First-principles data

With LAK on r2SCAN geometries, we obtain for an O atom (bonded to 2 In and 2 Zn; 2.37 Å from the defect) at an O vacancy holding one H (charge -1; as H on metal; the missing O was bonded to 1 In and 3 Zn; nearest metals Zn at 1.7 Å, In at 2.0 Å, Zn at 2.3 Å, Zn at 3.1 Å and Zn at 3.2 Å) in amorphous InGaZnO4 of low density (4.75 g/cm³) (remark: such values missed their lab check; a learned potential made the glass; it may ionize in a larger cell; metals trap two of the electrons, and in HSE06 such forms are almost never as stable as charge +1) a NQCC C_Q for ¹⁷O of -2.05 MHz.